Simulation summary

We ran HSE06 on r2SCAN geometries on an In atom (bonded to 5 O; 3.07 Å from the defect) at interstitial H (charge -1; as H on metal; nearest metals In at 1.8 Å, In at 2.0 Å, Ga at 3.0 Å, Ga at 3.0 Å and In at 3.1 Å) in InGaZnO4 in the amorphous phase (remark: such values missed their lab check, which had only other elements; a learned potential made the glass; usually not the lowest form at this charge; includes a lasting rearrangement of the glass; the sign means little, as η is near 1) and found that its C_Q (e²qQ/h) of ¹¹⁵In is -226 MHz.